DFT results

## CuIn5Se8 (space group C2), neutral vacant Se site (site 3 of 4), periodic cell with 28 atoms
DFT (PBEsol) results
mean outward shift of the defect site's first shell of neighbours: -0.028 Å
largest shift of a host atom: 0.693 Å

## InNi5Te (space group P4/mmm), neutral Ni-on-Te antisite, 28-atom host supercell, chemical potentials taken from the elemental phases
r2SCAN+rVV10 results
formation energy: 2.05 eV

## AgAuGaSc (space group F-43m), (110) surface plane, 9.2 Å thick film
DFT (PBEsol) results
computed band gap: 0.00 eV

## Sc4PdIn3 (space group P4/mmm)
PET-OMAD-S (machine-learned potential) results
shear modulus (Hill average): 33.97 GPa
Young's modulus (Hill average): 88.69 GPa
elastic constant C11: 113.0 GPa
elastic constant C12: 46.73 GPa
elastic constant C13: 68.07 GPa
elastic constant C33: 92.44 GPa